With DD-PBE0 on HSE06 geometries, we obtain for the (Sc$_\text{Ga}$ + Li$_\text{Ga}$) complex in wurtzite gallium nitride (P6$_{3}$mc) (charge -1, spin 1/2, about C1 symmetry, nucleus: Ga with 4 N at 1.93 to 1.95 Å, 1.94 Å from the atom with the most spin, the higher in isotropic coupling's size of 2 such) a ⁶⁹Ga nuclear quadrupole coupling eQV_zz/h of 13.0 MHz and a ∫(ρ↑ − ρ↓) dV over the atom's Voronoi cell of -0.005 electrons.
Calculations on Ir on Ga's site in beta-Ga2O3 (C2/m) (charge +2, spin 1, on the Ga site with 6 O at a mean 2.00 Å, about Cs symmetry, nucleus: Ga with 4 O at 1.82 to 1.90 Å, 3.41 Å from the atom with the most spin, mean of 2 alike) with DD-PBE0 on HSE06 geometries yield a ⁶⁹Ga nuclear quadrupole coupling eQV_zz/h of 25.2 MHz and a ∫(ρ↑ − ρ↓) dV over the atom's Voronoi cell of 0.000 electrons.